DFT results

With HSE06, we obtain for the (110) surface of MgY5Sc4 (P4/mmm) (9.7 Å film) a D(E) averaged from about 0.2 eV below to about 0.2 eV above E_F of 1.534 states/eV per atom.
Calculations on the (11-20) surface of Hf2ZrTiN4 (R-3m) (7.9 Å film) with PBEsol yield a D(E) averaged from about 0.2 eV below to about 0.2 eV above E_F of 0.558 states/eV per atom.
With SOGGA, we obtain for a (010) slab of MgLa2IrO6 (about 8 Å thick, with Se for the outermost O) a D(E) averaged from about 0.2 eV below to about 0.2 eV above E_F of 0.189 states/eV per atom, a degree of spin polarisation around E_F of 51.13 % and a maximum site-projected spin moment of 0.245 μ_B.
Calculations on the (100) surface of RbCuCl3 (I4/mcm) (14.1 Å film) with PBEsol (remark: doubtful: the k-mesh, or the interpolation on it, may be too coarse) yield a D(E) averaged from about 0.2 eV below to about 0.2 eV above E_F of 0.133 states/eV per atom.
With LDA, we obtain for the (110) surface of MgLa2Al (P4/mmm) (8.0 Å film) (remark: doubtful: the cells may differ in a second way, such as a distortion that only some of them made, so their differences needn't come from the stated change) a D(E) averaged from about 0.2 eV below to about 0.2 eV above E_F of 1.024 states/eV per atom.
Calculations on the (001) surface of ZrPdIn2 (Cmcm) (3.5 Å film) with HISS yield a D(E) averaged from about 0.2 eV below to about 0.2 eV above E_F of 1.045 states/eV per atom.
With HSE06, we obtain for the (101) surface of Rh2PdSi2 (P4/mbm) (10.3 Å film) a D(E) averaged from about 0.2 eV below to about 0.2 eV above E_F of 0.307 states/eV per atom.
Calculations on LaZnAl (C2/m) with BLYP yield a D(E) averaged from about 0.2 eV below to about 0.2 eV above E_F of 0.503 states/eV per atom.
Calculations on the (010) surface of LaPdCuSn2 (P2_1/m) (6.7 Å film) with r2SCAN yield a D(E) averaged from about 0.2 eV below to about 0.2 eV above E_F of 0.711 states/eV per atom.
Calculations on the (10-10) surface of Pd6Cu2Ge (P-62m) (18.8 Å film) with vdW-DF3-opt2 yield a D(E) averaged from about 0.2 eV below to about 0.2 eV above E_F of 0.500 states/eV per atom.
Calculations on a (100) film of CaMg2Cu4 (about 13 Å thick (on the ordered crystal's own axes)) with LDA yield a D(E) averaged from about 0.2 eV below to about 0.2 eV above E_F of 0.440 states/eV per atom.
Calculations on the (0001) surface of Rh3Pt (P6_3/mmc) (6.6 Å film) with rev-vdW-DF2 yield a D(E) averaged from about 0.2 eV below to about 0.2 eV above E_F of 1.892 states/eV per atom.